Calculated properties

Si(111), with one H on each top Si atom, surface Si atom (bonded to 3 Si, and to S of the adsorbate; level with the adsorbate-free surface's top heavy atom) beside reacted atomic S (turned into SH (with H from the slab, on Si)), coverage 0.87 per nm²
functional: PBEsol ΔSCF on r2SCAN+rVV10 geometries
remark: its lab check passed, but had no case like this; other products may be lower
binding energy E_b of the silicon 2p3/2 level with respect to the vacuum level of the surface without adsorbates (calibrated to one measured line): 104.63 eV
Si 2p3/2 binding energy shift relative to the substrate peak: 0.51 eV

pristine CoSi2(111) terminated by a complete Si–Co–Si triple layer, surface Si atom (bonded to 3 Co and 2 Si, and to N of the adsorbate; 0.1 Å above the adsorbate-free surface's top heavy atom) beside intact adsorbed Al(NMe2)3, at a coverage of 0.91/nm²
functional: r2SCAN ΔSCF on r2SCAN+rVV10 geometries
remark: its lab check passed, but had no case like this
Si 2p3/2 BE (vs. E_F, one-point calibration to experiment): 99.46 eV
Si 2p3/2 binding energy shift relative to the substrate peak: 0.07 eV
initial-state component of the Si 2p3/2 binding energy shift with respect to the substrate line: 0.09 eV
Si 2p3/2 core-level shift from the substrate line (final-state part only): -0.02 eV